Calculated properties

Q: What does DFT-r2SCAN give for Ti₄Sn₃C₂ (P6̄m2)?
A: The ΔH_f is -0.67 eV atom⁻¹.

Q: What does DFT-r2SCAN give for YRe2BC (Cmcm)?
A: The average volume per atom is 13.7 Å³ per atom.

Task: estimate the DFT-PBE result for CsCl-type ScZn (110).
Answer: electron work function 3.86 eV

Task: estimate the DFT-r2SCAN result for CsSrHfF₇ (Imma) (no spin).
Answer: calculated density 4.78 g/cc and cohesive energy of the solid 5.39 eV atom⁻¹

Q: What does DFT-r2SCAN give for LaPdGe (021) (Pmmn)?
A: The surface energy γ is 0.88 J m-2.

Q: What does VASP (PBEsol) give for CuGaSe2, doped with 10^20.7 cm⁻³ Zn, grown at 650 °C with anion share 1 and copper share 0.75 and 10^0 bar of hydrogen (remark: a lower limit)?
A: The log10 dopant solubility [cm^-3] is 21.50.

Q: What does our DFT code (PBEsol) give for Si: silicon with 2 B added and 4 Si removed, in charge state −1, structure c706d8?
A: The E − E_initial is -0.39 eV.

Q: What does r2SCAN+rVV10 give for RaScPb (I4/mmm)?
A: The ΔH_f is -0.51 eV atom⁻¹.